Simulation summary

compound  case  theory  remark  result
a Si vacancy near the interface of SiO2 on Si(110)  4.7 Å into the Si from interface 1, at a site bonded to 4 Si  HSE06  one site in one model; one charge is only metastable; a nearby site is lower; a lower state of another sort isn't counted; this method missed its lab check  E − E_v of Si for the vertical +1 → 0 transition 0.27 eV; relaxation energy after the vertical transition from charge +1 to 0 0.44 eV; 1D configuration coordinate offset ΔQ, charge states +1/0 9.8 amu^½ Å
nitrogen vacancy near the Si4O5N2/Si(001) interface  within a-Si4O5N2, 1.9 Å beyond interface 2, first shell of 3 Si  HSE06  one site in one model; one charge is only metastable; a lower state of another sort isn't counted; this method missed its lab check  E − E_v of Si for the vertical -1 → 0 transition 1.02 eV; relaxation energy after the vertical transition from charge -1 to 0 0.42 eV; 1D configuration coordinate offset ΔQ, charge states 0/-1 2.1 amu^½ Å
a Si dangling bond (backed by three Si) near the interface of HfO2/SiO2 on Si(001)  0.7 Å into the Si from interface 4, the lower (001) face of Si against SiO2  HSE06  one site in one model; one charge is only metastable; this method failed its lab check  E − E_v of Si for the vertical +1 → 0 transition 0.27 eV; relaxation energy after the vertical transition from charge +1 to 0 0.35 eV; 1D configuration coordinate offset ΔQ, charge states +1/0 3.1 amu^½ Å
dangling bond on a silicon atom with two nitrogen and one oxygen nearest neighbors, in the vicinity of the Si2N2O/Si(001) interface  distance from interface 1 into the amorphous Si2N2O: 3.5 Å  HSE06  one site in one model; one charge is only metastable; this method missed its lab check  E − E_v of Si for the vertical -1 → 0 transition 0.17 eV; relaxation energy after the vertical transition from charge -1 to 0 1.18 eV; 1D configuration coordinate offset ΔQ, charge states 0/-1 2.0 amu^½ Å